rev-vdW-DF2 gives Ge3SSe3Te2 [#156] ((0001) plane strained biaxially by -1.2%) a volume of 23.5 Å³/atom.